Calculated properties

4H-SiC (P63mc), S on C's site next to a vacancy of C, 4H polytype, charge +1, spin 1/2, on the hexagonal site of C and the quasi-cubic site of C, about Cs symmetry, nucleus: Si with 3 C at 1.88 to 1.91 Å, with the most spin, mean of 2 alike by HSE → net spin on the atom (in its Voronoi cell) 0.225 electrons, net s spin on the atom (in its PAW sphere) 0.025 electrons, net p spin on the atom (in its PAW sphere) 0.086 electrons, net d spin on the atom (in its PAW sphere) 0.006 electrons
monoclinic HfO2 (P21/c), S on O's site next to Ti on Hf's site, charge +1, spin 1/2, on the O site with 3 Hf at a mean 2.08 Å, about C1 symmetry, nucleus: O with 2 Hf at 2.06 to 2.09 Å, 1 Ti at 2.19 Å and 1 S at 2.27 Å, 2.27 Å from the atom with the most spin by HSE (remark: this charge is never the stable one) → net p spin on the atom (in its PAW sphere) 0.270 electrons
(100)-oriented germanium (2×1 surface, 1 OH + 1 H on each dimer, all OH on one side of the dimer row), etch step (*Ge)2(*GeH)Ge(OH) + HBr(g) → (*Ge)2GeBr(OH) + *GeH2 (HBr breaking the Ge-Ge dimer bond), at the Ge initially bonded to O at 1.80 Å and to Ge at 2.44, 2.45 and 2.51 Å, breaking its 2.51 Å bond, 1.28 nm² cell by r2SCAN+rVV10 (remark: not checked against measurements; a proton is already shared or passed in the adsorbed state) → adsorption energy before reaction (negative if bound) -0.97 eV
shorted metal-ferroelectric-metal structure of Pca2_1 Hf0.5Zr0.5O2(001) with O-terminated RuO2(100) as top and bottom electrodes, 8 cation planes thick, ordered alloy, rutile RuO2 strained to fit the film, abrupt single-domain model, polarization counted from cubic fluorite, with 1/2 O removed and 1/2 N added for each outermost cation at its top interface, polarized toward the top interface, planes counted from the interface that the polarization points away from by r2SCAN+rVV10 (remark: not checked against measurements; an electrode reconstructed; the film became distorted at an interface) → out-of-plane polar cation-anion offset in cation plane 2 0.08 Å, out-of-plane polar cation-anion offset in cation plane 3 0.17 Å, out-of-plane polar cation-anion offset in cation plane 4 0.17 Å, out-of-plane polar cation-anion offset in cation plane 5 0.18 Å, out-of-plane polar cation-anion offset in cation plane 6 0.18 Å, out-of-plane polar cation-anion offset in cation plane 7 0.18 Å
isolated Rh atom adsorbed on bare α-SiO2(0001) terminated by Si–O–Si siloxane bridges by rev-vdW-DF2 (remark: the same calculation in r2SCAN+rVV10 missed its lab check on barriers; the adatom is metastable, as it's lower once it enters or rearranges the surface; it may sink or react before it hops; functionals disagree on its spin) → hopping diffusion barrier in the easiest direction 0.098 eV, hopping diffusion barrier in the second easiest direction 0.100 eV
first transition state in the aqueous cleavage of the Si-Si bond of Si(OH)2-Si on an edge of a ten-atom cage cut from silicon and capped with H, as on a (100) face (a cluster model of silicon) by water (helped by H3PO4), 3 further explicit waters, etchant at 1 mol/L, associative path; at this point: Si-O forms by B3LYP-D4/C-PCM → Si-Si distance (bond to the leaving group) 2.416 Å, magnitude of the imaginary frequency 96 cm-1, Si-O distance (forming bond) 2.245 Å, angle between the forming bond and the bond to the leaving group 176 degrees
tetragonal AlGaSb2 (No. 115), Zn at an interstitial site (Zn_i), atomically ordered alloy by HSE (remark: a lower state may be missing; this method missed its lab check on levels) → zero phonon line (hole capture at charge 0) 0.90 eV, relaxation energy (hole capture at charge 0) 0.08 eV, emission peak if radiative (hole capture at charge 0) 0.82 eV, emission width at 300 K (hole capture at charge 0) 0.15 eV
NaCl-type Al0.75Sc0.25N with 8.33% Zn and 8.33% Ti substitution on the cation sublattice, zero stress, one Al28Sc12Ti4Zn4N48 special quasirandom structure (SQS) by DFT-LDA (remark: not checked against measurements) → lattice constant a 4.171 Å
ZnTe, H at an interstitial site (H_i), charge -1, C2v symmetry, local vibrational mode: the 2nd highest of 4 by RPBE at r2SCAN's lattice → harmonic wavenumber (64-site cell, one k-point) 1003 cm-1
amorphous indium zinc oxide with an atomic In:Zn ratio of 5:1, O atom (bonded to 2 In and 1 Zn at 1.96 to 2.12 Å), pristine structure from quench run 7 by r²SCAN (remark: such values missed their lab check; a learned potential made the glass) → quadrupole coupling C_Q of ¹⁷O 2.76 MHz, field-gradient asymmetry η 0.73
theta-Al2O3, F–vacancy complex (FO–VO), charge 0, spin 1/2, on the O site with 3 Al at a mean 1.83 Å and the O site with 3 Al at a mean 1.79 Å, about C1 symmetry, nucleus: Al with 2 O at 1.82 to 1.85 Å and 1 Al at 2.46 Å, with the most spin by PBEsol on HSE06 geometries (remark: the isotropic part lacks core polarization) → isotropic ²⁷Al hyperfine coupling a 29.5 MHz, axial ²⁷Al hyperfine coupling b (A∥ = a + 2b) 31.9 MHz
a-InGaZnO4 with 6.9 OH/nm², reaction O-H* + O-GaEt2* → (O)2GaEt* + C2H6 (later ligand exchange; following O-H* + GaEt3 → O-GaEt2* + C2H6; the grafted Ga is bonded to two O of the surface), in-plane supercell area 1.16 nm² by r2SCAN+rVV10 (remark: one patch of a glass that a learned potential made) → zero-point correction to the activation barrier -0.08 eV, zero-point correction to the reaction energy (to the separated products) 0.00 eV